Computed values

reaction Rh(EtCp)(chd)(g) + 9/2 CH3CH(CH3)OH(g) → Rh(s) + 9/2 CH3C(CH3)O(g) + 13/2 C2H4(g), chd: 1,3-cyclohexadiene by ωB97M-V with measured sublimation enthalpies (remark: this method missed its lab check) -> reaction enthalpy at 298 K 3.90 eV
NbSi2(s) formation via NbF5(g) + 13/2 SiH2I2(g) → NbSi2(s) + 5/4 SiF4(g) + 13/4 SiI4(g) + 13/2 H2(g) by ωB97M(2) with measured sublimation enthalpies and rev-vdW-DF2's formation energy of the solid (remark: the same calculation in ωB97M-V missed its lab check) -> reaction enthalpy at 298 K -4.61 eV